harmonic transition-state theory on r2SCAN+rVV10//rev-vdW-DF2 predicts that CH$_{3}$OH(ads) → CH$_{2}$OH(ads) + H(ads) on Mo(110) at a CH$_{2}$CHCH$_{2}$ precoverage of 2.7 nm⁻² (lateral cell area: 1.12 nm²) (remark: the same calculation in rev-vdW-DF2 missed its lab check on clean surfaces' barriers) has a log10 of the rate constant of the forward reaction in s⁻¹ at 200 °C of 5.4, a log10 of the rate constant of the forward reaction in s⁻¹ at 300 °C of 6.7, a log10 of the rate constant of the forward reaction in s⁻¹ at 400 °C of 7.6 and a log₁₀(k_−1/s⁻¹), reverse step, per site with θ = 1 for each reacting adsorbate, T = 300 °C of 2.0.
harmonic transition-state theory on RPBE//rev-vdW-DF2 predicts that the CH$_{3}$C(O)$_{2}$CHC(CH$_{3}$)O* + O* → CH$_{3}$C(O)$_{2}$CHC(CH$_{2}$)O* + OH* step on the (10$\bar{1}$1) surface of Ru (remark: the barrier may be too low, as DFT didn't follow the whole path) has a log10 of the site-normalized forward rate constant in s⁻¹ at unit coverages, 200 °C of -0.4, a log10 of the site-normalized forward rate constant in s⁻¹ at unit coverages, 300 °C of 1.9, a log10 of the site-normalized forward rate constant in s⁻¹ at unit coverages, 400 °C of 3.5 and a log₁₀(k_−1/s⁻¹), reverse step, per site with θ = 1 for each reacting adsorbate, T = 300 °C of 3.0.
harmonic transition-state theory on optB88-vdW//rev-vdW-DF2 predicts that breakdown of CCCCC already adsorbed on rhodium (111) into CCC* and C2* (remark: the same calculation in rev-vdW-DF2 missed its lab check on barriers) has a log10 of the rate constant of the forward reaction in s⁻¹ at 200 °C of -3.9, a log10 of the rate constant of the forward reaction in s⁻¹ at 300 °C of -1.0, a log10 of the rate constant of the forward reaction in s⁻¹ at 400 °C of 1.0 and a log₁₀(k_−1/s⁻¹), reverse step, per site with θ = 1 for each reacting adsorbate, T = 300 °C of 1.5.
harmonic transition-state theory on RPBE//rev-vdW-DF2 predicts that the reaction (MeCp)* → cyclo[C(CH2)CHCHCHCH]* + H* on Ir(211) has a log10 of the rate constant of the forward reaction in s⁻¹ at 200 °C of 7.9, a log10 of the rate constant of the forward reaction in s⁻¹ at 300 °C of 8.9, a log10 of the rate constant of the forward reaction in s⁻¹ at 400 °C of 9.6 and a log₁₀(k_−1/s⁻¹), reverse step, per site with θ = 1 for each reacting adsorbate, T = 300 °C of 5.7.